Calculations on the oxygen vacancy (VO) in alpha-quartz SiO2 (net spin moment: 1 μB for charge +1, 0 μB for charge 0, metastable defect configuration for charge 0) with HSE06 (remark: one charge is never the lowest (negative U); such values missed their lab check) yield a Franck–Condon energy E_FC in final charge state +1, from the ground-state geometry of initial charge state 0 of 1.56 eV, a dimensionless Huang–Rhys coupling constant S for the defect relaxing in charge state +1 from its charge 0 geometry of 32, an effective phonon frequency ħΩ for charge state +1 in the +1/0 configuration coordinate diagram of 43 meV, a Franck–Condon energy E_FC in final charge state 0, from the ground-state geometry of initial charge state +1 of 1.53 eV, a dimensionless Huang–Rhys coupling constant S for the defect relaxing in charge state 0 from its charge +1 geometry of 30 and an effective phonon frequency ħΩ for charge state 0 in the +1/0 configuration coordinate diagram of 44 meV.

Calculations on substitutional silicon on the nitrogen site (SiN) in wurtzite GaN in P6_3mc, no. 186 (spin-polarized, total moment 1 μB at charge state 0 and 0 μB at charge state -1) with HSE06 (remark: such values missed their lab check) yield a Franck–Condon energy E_FC in final charge state 0, from the ground-state geometry of initial charge state -1 of 0.51 eV, a dimensionless Huang–Rhys coupling constant S for the defect relaxing in charge state 0 from its charge -1 geometry of 12, an effective phonon frequency ħΩ for charge state 0 in the 0/-1 configuration coordinate diagram of 37 meV, a Franck–Condon energy E_FC in final charge state -1, from the ground-state geometry of initial charge state 0 of 0.55 eV, a dimensionless Huang–Rhys coupling constant S for the defect relaxing in charge state -1 from its charge 0 geometry of 12 and an effective phonon frequency ħΩ for charge state -1 in the 0/-1 configuration coordinate diagram of 40 meV.